## orthorhombic Ca$_2$Si
hybrid DFT (HSE06) results
calculated VBM–CBM gap: 0.71 eV
lab value: band gap 0.9 eV (298 K)

## delafossite CuFeO2 (R-3m), (01-12) surface
r²SCAN+U results
VBM depth below vacuum: 5.40 eV

## SrCu$_3$Hf$_4$O$_{12}$ (Im$\bar{3}$)
r²SCAN+U results
bulk modulus K: 209 GPa

## HgCd2Te3 (Cc)
hybrid DFT (HSE06) results
calculated VBM–CBM gap: 0.95 eV